W (Pm3̄n), A15 crystal, stretched in the [100] direction, cell otherwise free to relax | DFT (r2SCAN) (remark: past the first instability in r2SCAN) | lowest phonon frequency (over a small supercell's wavevectors without the translations, negative if imaginary, at 15% tensile strain) -1.80 THz | lowest phonon frequency (over a small supercell's wavevectors without the translations, negative if imaginary, at 22.5% tensile strain) -3.32 THz
Ru (Fm3̄m), isotropic in-plane tensile strain, (111) orientation, out-of-plane lattice spacing optimized | DFT (r2SCAN) (remark: run without spin, though a magnetic state lies lower at the highest stress) | lowest phonon frequency (over a small supercell's wavevectors without the translations, negative if imaginary, at 2% biaxial strain) 0.56 THz
CdTe (F4̄3m), one-dimensional strain normal to (110), laterally clamped | DFT (r2SCAN) (remark: past the first instability in r2SCAN) | lowest phonon frequency (over a small supercell's wavevectors without the translations, negative if imaginary, at 18% tensile strain) -0.79 THz
CoSi₂ (Fm3̄m), fluorite phase, (110)[11̄0] shear deformation with the remaining strain components free to relax | DFT (r2SCAN) (remark: past the first instability in r2SCAN) | lowest phonon frequency (over a small supercell's wavevectors without the translations, negative if imaginary, at 21% shear strain) -1.54 THz | lowest phonon frequency (over a small supercell's wavevectors without the translations, negative if imaginary, at 31.5% shear strain) -2.96 THz | lowest phonon frequency (over a small supercell's wavevectors without the translations, negative if imaginary, at 49% shear strain) -3.86 THz